First-principles data

La2Fe2I (space group P63/mmc) was studied in r2SCAN+rVV10 (remark: metallic, and in good metals electrons carry most of the heat), where its B/G ratio equals 1.80, its longitudinal wave speed cL equals 3.67 km s⁻¹, its vt equals 2.07 km s⁻¹, its average sound velocity equals 2.31 km s⁻¹, its Debye temp. equals 230 K and its minimum phonon thermal conductivity equals 0.49 W/m-K.

Au2 Ca3 (space group P4/mbm) was studied in r²SCAN (remark: metallic, and in good metals electrons carry most of the heat), where its B/G ratio equals 2.59, its longitudinal wave speed cL equals 3.31 km s⁻¹, its vt equals 1.67 km s⁻¹, its average sound velocity equals 1.88 km s⁻¹, its Debye temp. equals 186 K and its minimum phonon thermal conductivity equals 0.41 W/m-K.

C₁₀H₁₀ClNO (space group P2₁) was studied in r2SCAN+rVV10, where its B/G ratio equals 3.87, its longitudinal wave speed cL equals 3.55 km s⁻¹, its vt equals 1.56 km s⁻¹, its average sound velocity equals 1.76 km s⁻¹, its Debye temp. equals 246 K and its minimum phonon thermal conductivity equals 0.82 W/m-K.

Mn3 Nb2 Sc1 (space group P4/mmm) was studied in r²SCAN (remark: metallic, and in good metals electrons carry most of the heat), where its B/G ratio equals 2.04, its longitudinal wave speed cL equals 4.73 km s⁻¹, its vt equals 2.58 km s⁻¹, its average sound velocity equals 2.87 km s⁻¹, its Debye temp. equals 331 K and its minimum phonon thermal conductivity equals 0.82 W/m-K.

Ag3 Al2 Zn1 (space group Pmmn) was studied in r²SCAN (remark: metallic, and in good metals electrons carry most of the heat), where its B/G ratio equals 2.52, its longitudinal wave speed cL equals 4.56 km s⁻¹, its vt equals 2.32 km s⁻¹, its average sound velocity equals 2.60 km s⁻¹, its Debye temp. equals 307 K and its minimum phonon thermal conductivity equals 0.80 W/m-K.

Within r²SCAN, Er2Rh3Ge (space group R-3m) (remark: metallic, and in good metals electrons carry most of the heat) is found to have a B/G ratio of 2.63, a longitudinal wave speed cL of 4.50 km s⁻¹, a vt of 2.26 km s⁻¹, an average sound velocity of 2.54 km s⁻¹, a Debye temp. of 292 K and a minimum phonon thermal conductivity of 0.75 W/m-K.

C₈H₆CdClN₃O₃S (space group P2₁) was studied in r2SCAN+rVV10, where its B/G ratio equals 2.99, its longitudinal wave speed cL equals 4.05 km s⁻¹, its vt equals 1.95 km s⁻¹, its average sound velocity equals 2.19 km s⁻¹, its Debye temp. equals 290 K and its minimum phonon thermal conductivity equals 0.88 W/m-K.

Ti2FeNiPt2Ga2 (space group P-4m2) was studied in r²SCAN (remark: metallic, and in good metals electrons carry most of the heat), where its B/G ratio equals 4.18, its longitudinal wave speed cL equals 4.75 km s⁻¹, its vt equals 2.02 km s⁻¹, its average sound velocity equals 2.29 km s⁻¹, its Debye temp. equals 283 K and its minimum phonon thermal conductivity equals 0.84 W/m-K.

Al2 Zr3 (space group P4/mbm) was studied in r²SCAN (remark: metallic, and in good metals electrons carry most of the heat), where its B/G ratio equals 1.53, its longitudinal wave speed cL equals 6.28 km s⁻¹, its vt equals 3.71 km s⁻¹, its average sound velocity equals 4.11 km s⁻¹, its Debye temp. equals 447 K and its minimum phonon thermal conductivity equals 1.0 W/m-K.

Within r²SCAN, Pt5 Zn1 (space group C2/m) (remark: metallic, and in good metals electrons carry most of the heat) is found to have a B/G ratio of 3.35, a longitudinal wave speed cL of 4.22 km s⁻¹, a vt of 1.95 km s⁻¹, an average sound velocity of 2.19 km s⁻¹, a Debye temp. of 265 K and a minimum phonon thermal conductivity of 0.74 W/m-K.

Within r²SCAN, Fe2NiAl3 (space group Pmmm) (remark: metallic, and in good metals electrons carry most of the heat) is found to have a B/G ratio of 1.72, a longitudinal wave speed cL of 6.50 km s⁻¹, a vt of 3.72 km s⁻¹, an average sound velocity of 4.13 km s⁻¹, a Debye temp. of 531 K and a minimum phonon thermal conductivity of 1.4 W/m-K.

Within r²SCAN, Cr1 Cu1 Se3 Sr1 (space group P2₁/m) is found to have a B/G ratio of 1.80, a longitudinal wave speed cL of 4.17 km s⁻¹, a vt of 2.36 km s⁻¹, an average sound velocity of 2.62 km s⁻¹, a Debye temp. of 279 K and a minimum phonon thermal conductivity of 0.63 W/m-K.